First-principles data

1. Co replacing Al at the θ-CuAl2(001)/WC-type TaN(0001) coincidence interface (Al-terminated CuAl2, N-terminated TaN), one solute atom per 1.08 nm², matched at 3:15 surface cells, rotated by 15°, TaN strained by 0.1% and -3.7%: r²SCAN (remark: not checked against measurements; an idealized interface, with no sites tried inside the TaN; may depend strongly on the coverage; the conductor would break within itself first; the fracture surfaces are metastable) E_FS^seg, bulk CuAl2 substitutional site to CuAl2 fracture surface (negative if bound) -1.92 eV